Simulation summary

## Au₂InZn₂ (No. 139), neutral antisite Au on the Zn sublattice (AuZn), 25-atom cell
GGA-PBEsol results
mean density of states in a window of roughly ±0.4 eV centred on EF: 0.324 states/eV per atom

## NbRu₄Y₃ (No. 123), Co on the Ru site (CoRu) (8-fold site), 1 in 16
r2SCAN+rVV10 results
mean density of states in a window of roughly ±0.4 eV centred on EF: 0.452 states/eV per atom

## layered LiMoO₂ (No. 166), neutral antisite Li on the Mo sublattice (LiMo), 28-atom cell
r²SCAN results
mean density of states in a window of roughly ±0.4 eV centred on EF: 0.201 states/eV per atom

## CuPd₃Y₄ (No. 25)
r²SCAN results
mean density of states in a window of roughly ±0.4 eV centred on EF: 0.645 states/eV per atom

## GaNiZr₄ (No. 97)
r2SCAN+rVV10 results
mean density of states in a window of roughly ±0.4 eV centred on EF: 1.054 states/eV per atom

## Ga₈Ir₅La₄Mg₂Rh (No. 121)
GGA-PBEsol results
mean density of states in a window of roughly ±0.4 eV centred on EF: 0.674 states/eV per atom
mixing energy relative to MgLa₂Ir₃Ga₄ and MgLa₂Rh₃Ga₄ in the P4̄m2 structure: 0.634 meV per atom

## N₄Sc₃Ti (No. 65), neutral interstitial N (Nᵢ), 32-atom cell
r²SCAN results
mean density of states in a window of roughly ±0.4 eV centred on EF: 0.185 states/eV per atom

## C₂SSeTi₄ (No. 187), F on the S site (FS), 1 in 4
r²SCAN results
mean density of states in a window of roughly ±0.4 eV centred on EF: 0.379 states/eV per atom